Compound	Case	Method	Remark	Result
the reaction NbCp(CO)2* → Nb(CO)2* + (Cp)* on Si-terminated NbSi2(10-12)	-	r2SCAN+rVV10//rev-vdW-DF2	this method puts whole depositions too far uphill	ΔrE for separately adsorbed species 1.18 eV
scission of surface-bound CHCCC into surface-bound CHC and C2 on Mo(110)	-	rev-vdW-DF2	not checked against measurements	ΔrE for separately adsorbed species -0.93 eV
reaction (MeCp)* → cyclo[C(CH2)CHCHCHCH]* + H* on Ru(0001)	-	RPBE//rev-vdW-DF2	not checked against measurements	ΔrE for separately adsorbed species -0.42 eV
pristine (100) surface of TiN	reaction Et2S2 → C2H5S* + C2H5S* (Et2S2 = diethyl disulfide), slab cell with a surface area of 1.16 nm²	RPBE//r2SCAN+rVV10	not checked against measurements	reaction energy from the separated reactants to the adsorbed products, with the surface annealed -1.29 eV
bare copper(111)	reaction SiH4 → SiH3* + H*, slab cell with a surface area of 0.88 nm²	r2SCAN+rVV10	not checked against measurements	energy of the adsorbed products relative to the separated reactants -1.13 eV
reaction cyclo[CCHCHCHCH]* → cyclo[CCCHCHCH]* + H* on Si-terminated C49-TiSi2(021) (axes a < c < b)	-	RPBE//rev-vdW-DF2	not checked against measurements	ΔrE for separately adsorbed species -0.39 eV
β-phase Si3N4(0001) at coverages of 6.0 NH2 nm⁻² and 6.0 NH nm⁻²	reaction N-SiH2(NEt2)* + N → N-SiH(NEt2)* + NH (hydrogen abstraction by a radical; following N-H* + SiH2(NEt2)2 → N-SiH2(NEt2)* + HNEt2; the grafted Si is bonded to one NH of the surface), lateral cell size 1.50 nm²	r2SCAN+rVV10	not checked against measurements	ΔE from infinitely separated reactants to infinitely separated products 0.31 eV; reaction energy ΔEr before product desorption, referenced to the separated reactants -0.06 eV; volatile by-product desorption energy 0.36 eV
reaction Ni(tmeda)(CH3)Cl* → Ni(tmeda)Cl* + CH3* on Al/Ni-terminated NiAl(110)	tmeda: tetramethylethylenediamine	RPBE//rev-vdW-DF2	this method puts whole depositions too far uphill; a bond is so stretched that an adsorbate may be little more than its pieces	ΔrE for separately adsorbed species -0.35 eV
NH2NH* dissociation to NHNH* + H* at the (110) surface of tungsten	-	optB88-vdW//rev-vdW-DF2	not checked against measurements	ΔrE for separately adsorbed species -0.77 eV
CH2N* -> CH2* + N* on RhSi(011) with the MnP structure, Si-terminated, in the b < a < c setting	-	rev-vdW-DF2	not checked against measurements	ΔrE for separately adsorbed species 0.88 eV
SiOCH, modeled as methylated amorphous SiO2 with 2.8 Si-CH3 and 1.4 OH per nm²	reaction O-[C3H9Si]* + Hf(NMe2)4 → O-Hf(NMe2)3* + [C3H9Si]NMe2 (Hf(NMe2)4 = tetrakis(dimethylamido)hafnium) at a full inhibitor layer of (dimethylamino)trimethylsilane (bound by SiMe3(NMe2) + H* → SiC3H9* + C2H7N; 0.7 per nm²), slab cell with a surface area of 1.45 nm²	ωB97M-V//r2SCAN+rVV10	not checked against measurements; one patch of a glass that a learned potential made; the slab may have a lower form	energy of the adsorbed products relative to the separated reactants -1.05 eV; overall energy change of reaction from isolated reactants to isolated products -0.64 eV
reaction MoCp2(NH)* → MoCp(NH)* + (Cp)* on Mo/N-terminated β-Mo2N(001)	-	optB88-vdW//rev-vdW-DF2	this method puts whole depositions too far uphill; the program warned about an electronic state	ΔrE for separately adsorbed species -0.93 eV
TiHI3* → TiI3* + H* on the Al-terminated Al3Ti(110) surface	-	RPBE//rev-vdW-DF2	this method puts whole depositions too far uphill	ΔrE for separately adsorbed species 0.31 eV
CH2NH* → CH2* + NH* on Al/Ir-terminated IrAl(110)	-	rev-vdW-DF2	not checked against measurements	ΔrE for separately adsorbed species 0.13 eV
amorphous Al2O3 with 7.2 OH per 100 Å² of surface	reaction O-H* + MoOCl4 → O-MoOCl3* + HCl at a full inhibitor layer of acetylacetone (enol) (bound by Hacac + OH* → C5H7O2* + H2O; 3.6 per nm²), slab cell with a surface area of 1.11 nm²	HSE06-D3(BJ)//r2SCAN+rVV10	not checked against measurements; a product has no bond to the surface, and might desorb; one patch of a glass that a learned potential made; the slab has a lower form	energy of the adsorbed products relative to the separated reactants 0.96 eV; overall energy change of reaction from isolated reactants to isolated products -0.12 eV
amorphous HfO2 with 6.7 OH per nm²	reaction [C6H6N]* + HfI4 → I* + [C6H6N]HfI3 at a full inhibitor layer of aniline (bound by aniline + OH* → C6H6N* + H2O; 4.2 per nm²), less one molecule per cell,, 1.19 nm² cell	r2SCAN+rVV10	not checked against measurements; in the adsorbed product the ligand only bridges to the surface; one patch of a glass that a learned potential made	energy of the adsorbed products relative to the separated reactants -0.05 eV
CHNH2(ads) → CNH2(ads) + H(ads) on hexagonal MoSi2(10-11) (Si termination)	-	r2SCAN+rVV10//rev-vdW-DF2	not checked against measurements	ΔrE for separately adsorbed species 0.06 eV
the reaction SiH2N(CH3)2* → SiHN(CH3)2* + H* on Si-terminated TaSi2(10-12)	-	optB88-vdW//rev-vdW-DF2	not checked against measurements	ΔrE for separately adsorbed species 0.08 eV
formation of dmap* and BH* from BHOCH(CH2N(CH3)2)(CH3)* on the (111) surface of nickel	dmap: 1-dimethylamino-2-propoxide	r2SCAN+rVV10//rev-vdW-DF2	not checked against measurements	ΔrE for separately adsorbed species 0.34 eV
bare cobalt(0001)	reaction Zr(NMe2)4 → C8H23N4Zr* + H* (by C-H scission; Zr(NMe2)4 = tetrakis(dimethylamido)zirconium), slab cell with a surface area of 0.84 nm²	RPBE//r2SCAN+rVV10	not checked against measurements	reaction energy from the separated reactants to the adsorbed products, with the surface annealed 0.90 eV
the reaction TaH3(Cp)* → TaH3* + (Cp)* on N-terminated ε-TaN(10-11)	-	rev-vdW-DF2	this method puts whole depositions too far uphill	ΔrE for separately adsorbed species 0.84 eV
CH3CH2CH2C* dissociation to CH3CH2CHC* + H* at the (111) surface of iridium	-	RPBE//rev-vdW-DF2	not checked against measurements	ΔrE for separately adsorbed species 0.30 eV
AlH(CH3)2F* → AlH(CH3)2* + F* on the Al-terminated RuAl(100) surface	-	RPBE//rev-vdW-DF2	this method puts whole depositions too far uphill	ΔrE for separately adsorbed species 0.08 eV
dimerized Si(100)-(2×1) with one terminal Si-I bond per dimer atom	etch step (*Si)2(*SiI)SiI + I2(g) → (*Si)(*SiI)SiI2 + *SiI (I2 breaking the Si-Si back bond), 1.18 nm² slab model	HSE06-D3(BJ)//r2SCAN+rVV10	not checked against measurements; a ligand bridges two atoms, which the equation doesn't show; includes the strain of a crowded layer	E_rxn (product minus isolated reactants) 1.98 eV